Computed values

| Compound | Case | Method | Remark | Result |
|---|---|---|---|---|
| single Si dopant replacing a host atom 4.5 Å under the Pd(111) surface | - | r²SCAN+rVV10 on rescaled rev-vdW-DF2 geometries | the same calculation in rev-vdW-DF2 missed its lab check on pure metals | E_sub (Si replacing Pd, solid Si and Pd as references) -2.00 eV |
| Co in place of one Ru atom in the top plane of the Ru(0001) surface | - | RPBE on rescaled rev-vdW-DF2 geometries | the same calculation in rev-vdW-DF2 missed its lab check on pure metals | substitutional formation energy referenced to ferromagnetic solid Co and to solid Ru 0.14 eV |
| substitutional Ga at a lattice site 4.0 Å below the stepped Mo(321) surface | - | BEEF-vdW on rescaled rev-vdW-DF2 geometries | the same calculation in rev-vdW-DF2 missed its lab check on pure metals | E_form(Ga_Mo) with respect to GaH3(g) − 3/2 H2(g) and solid Mo -1.38 eV |
| In on Ti's site in amorphous TiN | mean over sites | r2SCAN | not checked against measurements; a learned potential made the glass | substitutional energy with respect to bulk indium and bulk titanium 4.20 eV |